an O vacancy holding one H in amorphous In-Sn-Zn oxide (In:Sn:Zn = 4:1:1), charge +1, with H bonded to Sn at 1.93 Å, In at 2.13 Å, and 2.62 Å from the nearest O | r²SCAN (remark: a learned potential made the glass; this method's wavenumbers just missed their lab check) | highest harmonic wavenumber of H: 1237 cm-1 | Bader charge of H: -0.50 e
cubic gallium(III) arsenide, H–Mg complex (H_i–Mg_Ga), charge -1, spin 1/2, about Cs symmetry, nucleus: H with 1 As at 1.71 Å and 1 Mg at 2.08 Å, part of the defect and with the most spin | r²SCAN on HSE06 geometries (remark: this charge is never the stable one; not fully relaxed) | isotropic ¹H hyperfine coupling a: 444 MHz | axial ¹H hyperfine coupling b (A∥ = a + 2b): -0.93 MHz | net spin on the atom (in its Voronoi cell): 0.229 electrons
non-crystalline SiO2 carrying 4.1 OH per nm² of surface, C atom (in a molecule with no bond to the surface; bonded to 3 H and C; one of 2 alike) of intact adsorbed acetylacetone (enol), surface concentration Γ = 0.69 nm⁻² | r²SCAN ΔSCF on r²SCAN+rVV10 geometries (remark: not checked against measurements; one small patch, and a learned potential made the glass; the surface is metastable, as it has a lower form) | core-level C 1s binding-energy shift (relative to C bonded to 3 H and C in gaseous Hacac, a mean over 2 such atoms): -0.42 eV | initial-state part of the C 1s shift (relative to C bonded to 3 H and C in gaseous Hacac, a mean over 2 such atoms): 0.34 eV | final-state (screening) part of the C 1s shift (relative to C bonded to 3 H and C in gaseous Hacac, a mean over 2 such atoms): -0.76 eV
2H-tungsten diselenide, Ti at the W position (Ti_W), overall spin moment 0 μB when the defect charge is 0, 1 μB when it is -1 | HSE06 (remark: the spin is unsure; from an extrapolated curve; such barriers missed their lab check, and real ones can be far lower) | classical capture barrier from the configuration-coordinate curves (hole capture at charge -1): 0.34 eV
SiO2 on (001)-oriented Si, O atom (bonded to 2 Si at 1.61 to 1.66 Å with an angle of 135°; 3.6 Å from the defect's centre; 0.5 Å into the Si from the interface) at a Si dangling bond (backed by three Si, a model of the Pb1 centre) with Sb in place of the Si (charge 0; 0.3 Å into the Si from the interface) in a stack | PBEsol ΔSCF on HSE06 geometries (remark: atoms' shifts narrowly missed their lab check; one small model of the interface) | core-level O 1s binding-energy shift (relative to the same atom without the defect): 0.04 eV | initial-state part of the O 1s shift (relative to the same atom without the defect): 0.06 eV | final-state (screening) part of the O 1s shift (relative to the same atom without the defect): -0.02 eV
tantalum metal (Ta) in Im-3m, #229, Ta-site Sc at an edge dislocation with b ∥ ⟨100⟩, slip vector ⟨100⟩ on (011), line sense along ⟨011⟩, one defect per 9.3 Å of dislocation length | PBEsol | distance from Sc to its nearest atom (at the core): 2.69 Å | Löwdin charge of Sc (at the core): 0.41 e | distance of its best site from the core's centre: 1.5 Å | excess Voronoi volume of its best site in the clean core: 23.6 %
surface reaction Rh(CH2CHCH2)3* + H* ⟶ Rh(CH2CHCH2)2* + CH3CHCH2* on the Rh(111) slab | harmonic transition-state theory on RPBE//rev-vdW-DF2 (remark: the barrier may be far too high, as the path may not begin at the reactant's lowest pose; only an estimate, as no saddle converged) | log10 of the forward rate constant in s⁻¹ (200 °C, per site at unit coverages): 12.4 | log10 of the forward rate constant in s⁻¹ (300 °C, per site at unit coverages): 12.6 | log10 of the forward rate constant in s⁻¹ (400 °C, per site at unit coverages): 12.7 | log10 of the backward rate constant in s⁻¹ (300 °C, per site at unit coverages): -1.7
zinc-blende cadmium sulphide in F-43m, #216, Ir at the Cd position (Ir_Cd) | HSE06 | emission width at 300 K (electron capture at charge +1): 0.38 eV
HfF4(100) surface, reaction Hf(OH)2* + 2 F* → Hf vacancy + HfF2(OH)2(g) at a top Hf atom (originally bonded to 6 F), periodic surface cell, 1.52 nm² in area | rev-vdW-DF2//r²SCAN+rVV10 (remark: not checked against measurements) | desorption energy of the etch product: 3.24 eV
dimolybdenum carbide (Mo2C) in Pbcn, #60, ζ-Fe2N-type, axis choice a < c < b, pulled along [100] under uniaxial-stress conditions | RPBE (remark: not checked against measurements) | engineering tensile strain at the peak stress: 14 %
a-In-Ga-O (cation ratio In:Ga = 1:1), O atom (bonded to 3 In and 1 Ga; to 3 In without the defect; 2.69 Å from the defect) at an O vacancy holding one H (charge -1; as H on metal; the missing O was bonded to 3 In and 1 Ga; nearest metals Ga at 1.9 Å, In at 2.4 Å, In at 2.6 Å, In at 2.7 Å and In at 3.1 Å) | r²SCAN (remark: such values missed their lab check; a learned potential made the glass; it may ionize in a larger cell; metals trap two of the electrons, and in HSE06 such forms are almost never as stable as charge +1; includes a lasting rearrangement of the glass) | quadrupole coupling C_Q of ¹⁷O: -1.63 MHz | field-gradient asymmetry η: 0.66
near-interface H interstitial in the o-Hf0.5Zr0.5O2(100)/a-SiO2 stack, within amorphous SiO2, 1.8 Å off interface 1, attached to 1 O in charge state q = +1, to 1 Si in charge state q = -1 | HISS (remark: one site in one model; the H stays a proton, with its electrons on the stack's own atoms; its depth differs with its charge; the same calculation in HSE06 missed its lab check) | effective correlation energy U (charge 0): -2.98 eV
antiparallel MgBr2 (top)/SnSe2 (bottom) bilayer during a lateral shift from AbC AcB to AbC BaC stacking, bottom-up stacking notation, uppercase anions, strained into a commensurate 1×1 cell | rev-vdW-DF2 (remark: not checked against measurements) | lattice constant: 3.836 Å | change in the electrostatic potential step (vacuum above minus below): -13.1 mV | switchable 2D polarization (half the magnitude of the change in the vertical dipole per area): 0.058 pC/m
hafnon (hafnium orthosilicate), Co at the Hf position (Co_Hf), most stable configuration of each charge state | r²SCAN (remark: the supercell may bias an open shell's anisotropy; not checked against measurements) | slope of the formation energy with tensile biaxial strain in the (001) plane (charge -2, Fermi level at the valence band top): 5 meV/% | slope of the formation energy with tensile strain under uniaxial stress along [100] (charge -2, Fermi level at the valence band top, minimum over orientations): -6 meV/% | slope of the formation energy with tensile strain under uniaxial stress along [100] (charge -2, Fermi level at the valence band top, maximum over orientations): 11 meV/%
a-Si3N4 with 4.3 F/nm² and 4.3 NH/nm², F atom (bonded to W; one of 6 alike) of intact adsorbed WF6, surface concentration Γ = 0.86 nm⁻² | r²SCAN ΔSCF on r²SCAN+rVV10 geometries (remark: its lab check passed, but had no case like this; one small patch, and a learned potential made the glass; the surface is metastable, as it has a lower form; at best metastable, as a reacted form is lower; less sure, as electrons probably drifted into a level that the hole pulls down) | core-level F 1s binding energy (from the vacuum level of the adsorbate-free surface, calibrated to one measured line): 690.42 eV
wurtzite aluminum nitride in P63mc, #186, vacancy–Ca complex (V_N–Ca_Al), overall spin moment 1 μB when the defect charge is -1, 0 μB when it is -2 | r²SCAN (remark: a lower electronic state was found; such values missed their lab check) | relaxation energy (charge -1, from the geometry of charge -2): 0.73 eV | Huang Rhys factor (charge -1, from the geometry of charge -2): 12 | effective phonon energy (charge -1, along the -1/-2 configuration coordinate): 50 meV | relaxation energy (charge -2, from the geometry of charge -1): 0.69 eV | Huang Rhys factor (charge -2, from the geometry of charge -1): 11 | effective phonon energy (charge -2, along the -1/-2 configuration coordinate): 50 meV
ordered Hf0.5Zr0.5O2 in Pc, #7, Y–La complex (Y_Hf–La_Hf), polar orthorhombic phase, Hf and Zr in alternate (001) planes, charge -1, spin 1/2, about C1 symmetry, nucleus: O with 2 Hf at 2.05 to 2.14 Å and 1 Zr at 2.16 Å, 4.58 Å from the atom with the most spin | r²SCAN on HSE06 geometries (remark: this charge is never the stable one) | quadrupole coupling eQVzz/h of ¹⁷O: 1.32 MHz | net spin on the atom (in its Voronoi cell): 0.035 electrons
CH2(ads) on NbSi2(10-12) with Si termination and a precoverage of 11.7 Si/nm², slab area 1.53 × 10⁻¹⁴ cm² per cell | r²SCAN+rVV10//rev-vdW-DF2 (remark: the same calculation in rev-vdW-DF2 missed its lab check on clean surfaces; the layer has a lower arrangement that the search missed) | formation energy (against CH4(g) and H2(g)): -0.06 eV | change in adsorption energy from the clean surface (positive if weaker): -0.49 eV
homogeneous gas-phase protolytic reaction between Si(CH3)3(OH) and H2O producing Si(CH3)2(OH)2 and CH4 | r²SCAN-D4//ωB97X-D3(BJ) | reaction enthalpy at 298 K: -119.3 kJ/mol
clean Ag(100) surface after uptake of 9.0 O atoms/nm², reaction O(g) → O(surface), periodic surface cell, 1.33 nm² in area | r²SCAN+rVV10 (remark: this method missed its lab check; a rebuilt layer, which a real surface needn't reach) | mean reaction energy (from zero up to this coverage): -3.54 eV
non-crystalline HfO2 with 6.7 surface OH per nm², reaction O-H* + O-HfCl3* → (O)2HfCl2* + HCl (later ligand exchange; following O-H* + HfCl4 → O-HfCl3* + HCl; the grafted Hf is bonded to one O and one OH of the surface), slab model with a 1.19 nm² lateral cell | r²SCAN+rVV10 (remark: not checked against measurements; one patch of a glass that a learned potential made) | reaction energy (to the separated products, at the best site found): 0.97 eV
amorphous In-Ga-Zn oxide (In:Ga:Zn = 1:3:2), O atom (bonded to 1 Ga and 2 Zn; 3.04 Å from the defect) at an O vacancy with one H 3.9 Å away (charge -1; as H on metal; the missing O was bonded to 2 Ga and 1 Zn; the metals nearest to the vacant site are Zn at 1.2 Å, Ga at 1.8 Å, Ga at 2.2 Å, Zn at 3.1 Å and Zn at 3.6 Å) | LAK on r²SCAN geometries (remark: such values missed their lab check; a learned potential made the glass; metals trap two of the electrons, and in HSE06 such forms are almost never as stable as charge +1; includes a lasting rearrangement of the glass) | quadrupole coupling C_Q of ¹⁷O: 3.93 MHz
gaseous YCl2(NMe2), name: dichloro(dimethylamido)yttrium | binary-encounter-Bethe (BEB) theory on Hartree-Fock orbitals with an ωB97M-V threshold (remark: not checked against measurements) | electron-impact ionization rate coefficient (Maxwellian electrons, kT = 2 eV): 5e-16 m³/s | electron-impact ionization rate coefficient (Maxwellian electrons, kT = 3 eV): 3.9e-15 m³/s | electron-impact ionization rate coefficient (Maxwellian electrons, kT = 5 eV): 2.5e-14 m³/s | electron-impact ionization rate coefficient (Maxwellian electrons, kT = 10 eV): 1.3e-13 m³/s
gaseous Zr(OMe)4(PH3), name: tetramethoxo(phosphine)zirconium | ωB97M-V//ωB97X-D3(BJ) (remark: not checked against measurements; the ion is at best metastable) | adiabatic electron affinity: -0.45 eV | anion vertical detachment energy: 0.69 eV